{"compound": "F diffusion along the Mo Σ13(510)[001] symmetric tilt GB (bcc)", "method": "RPBE", "remark": "the same calculation in r2SCAN missed its lab check", "energy of the substitutional F above the most stable state of F there [eV]": 0.07, "energy of the interstitial F above the most stable state of F there [eV]": 0.00}
{"compound": "F diffusion along the Σ5 (001) twist grain boundary in bcc W", "method": "r2SCAN", "remark": "this method missed its lab check", "energy of the substitutional F above the most stable state of F there [eV]": 0.43, "energy of the interstitial F above the most stable state of F there [eV]": 0.00}
{"compound": "F diffusion in bulk Ru", "method": "RPBE", "remark": "the same calculation in r2SCAN missed its lab check", "energy of the substitutional F above the most stable state of F there [eV]": 0.00, "energy of the interstitial F above the most stable state of F there [eV]": 1.50}